LDA predicts that trigonal Nb4CS3 (space group P3m1) has a volume of 14.1 Å³/atom.

SevenNet-l3i5 (machine-learned potential) predicts that cubic Y4PN3 (space group Pm-3m) has an energy of formation of -1.45 eV/atom.

PBEsol+D3 predicts that hexagonal BSbO4 (space group P6_422) (remark: without LO-TO splitting) has a top optical phonon of 1042 cm-1.

PET-MAD-S 1.6 (machine-learned potential) gives tetragonal Pt6InBi (space group P4/mmm) a bulk modulus of 177 GPa.